Crystal & Symmetry & System & Theory & Remark & Result & lab value \\
\hline
CaPt$_3$Al$_2$ & P6/mmm, No. 191 & - & r2SCAN meta-GGA & - & net magnetic moment μ 0.00 Bohr magnetons per atom & - \\
Bi$_3$HfGe$_5$BO$_{18}$ & P1, No. 1 & - & r2SCANh & - & computed min. direct gap 4.31 eV; mass per unit volume 6.38 g/cm^3 & - \\
CdIn$_2$GeP$_4$ & I$\bar{4}$2m, No. 121 & - & r2SCAN+rVV10 & - & cell volume per atom 23.8 Å³/atom & - \\
Ba$_3$TeO$_6$ & P2$_1$/c, No. 14 & - & r2SCAN meta-GGA & - & mass per unit volume 6.19 g/cm^3; formation energy with respect to competing phases 16 meV atom⁻¹; cohesion energy 5.02 eV per atom & - \\
AlV$_2$O$_4$ & Fd$\bar{3}$m, No. 227 & - & r2SCAN meta-GGA & - & ΔH$_f$ -2.83 eV per atom & - \\
MnPdAu & P1, No. 1 & - & r2SCAN meta-GGA & - & largest local moment 4.23 Bohr magnetons; net magnetization 0.00 T; Fermi-level spin polarization magnitude 0.00 %; FM stabilisation energy against the most favourable competing order -29 meV per magnetic atom & - \\
Th4Co2Si5 & Cmmm & - & r2SCAN meta-GGA & - & net magnetic moment μ 0.00 Bohr magnetons per atom & - \\
Sr$_9$Sn$_3$O$_2$ & P$\bar{3}$m1, No. 164 & - & HSE06 hybrid DFT & - & computed energy band gap 0.34 eV & - \\
monoclinic ordered Rb0.5Na0.5CaI3 & C2/m & - & r2SCAN+rVV10 & - & bulk modulus K 13 GPa & - \\
RuGe$_2$ & C2/m, No. 12 & - & r2SCAN meta-GGA & - & cell volume per atom 15.6 Å³/atom & - \\
CsLiNi12Sb2O18 & P1 & - & r2SCAN+U & - & mass per unit volume 5.79 g/cm^3; formation energy with respect to competing phases 27 meV atom⁻¹ & - \\
4H-SiC & P6$_3$mc, No. 186 & (10$\bar{1}$2) slab & r2SCAN meta-GGA & may be polar & surface energy γ 3.65 J m-2 & SiC (phase not stated): mean surface energy = 2.8 J/m² (ceramic) \\
InGa$_2$AlAs$_4$ & I$\bar{4}$2m, No. 121 & - & HSE06+D3 & - & ΔH$_f$ -0.41 eV per atom & - \\
CsSb$_2$O$_4$(PO$_4$) & C2/m, No. 12 & - & DD-r2SCANH with spin-orbit coupling & - & E$_g$^dir − E$_g$ (DD-r2SCANH) 0.15 eV & - \\
Lu$_2$HfSnS$_6$ & Fdd2, No. 43 & - & r2SCAN+rVV10 & - & ΔH$_f$ -1.74 eV per atom & - \\
Pt$_2$B & Pnnm, No. 58 & (111) slab & r2SCAN meta-GGA & - & E$_{vac}$ − E$_F$ 5.51 eV & - \\
MoTeSe & P$\bar{3}$m1, No. 164 & - & DD-RSH-CAM with spin-orbit coupling & - & computed energy band gap 0.90 eV & - \\
Li$_4$Mg$_7$Co$_2$Ni$_{12}$Cu$_4$Bi$_{16}$ & R$\bar{3}$m, No. 166 & - & r2SCAN meta-GGA & - & mass per unit volume 8.63 g/cm^3; formation energy with respect to competing phases 97 meV atom⁻¹; cohesion energy 3.12 eV per atom; total DOS at the Fermi energy 0.41 per eV per atom & - \\
Sc$_2$CuAu & Fm$\bar{3}$m, No. 225 & - & r2SCAN meta-GGA & - & mass per unit volume 7.97 g/cm^3; formation energy with respect to competing phases 7 meV atom⁻¹; cohesion energy 4.41 eV per atom; total DOS at the Fermi energy 0.58 per eV per atom & - \\
In$_3$Ga$_3$As$_2$Se$_6$ & Pm, No. 6 & - & r2SCAN+rVV10 & - & G 20 GPa; Young's modulus E 52 GPa & - \\
ZrGe & Fm$\bar{3}$m, No. 225 & spin polarisation off & r2SCAN meta-GGA & - & ΔH$_f$ -0.86 eV per atom & - \\
KCuGe & P2$_1$3, No. 198 & - & r2SCAN meta-GGA & - & mass per unit volume 4.00 g/cm^3; formation energy with respect to competing phases 190 meV atom⁻¹; cohesion energy 2.88 eV per atom; total DOS at the Fermi energy 0.16 per eV per atom & - \\
CsAlTe2 & I-42d & - & a fit to the RPA's screening (on r2SCAN's bands) & - & inverse screening radius 1.11 Å⁻¹ & - \\
weberite-type La3TaO7 & Cmcm & (101) surface & r2SCAN meta-GGA & - & ionization potential (IP) 5.89 eV & - \\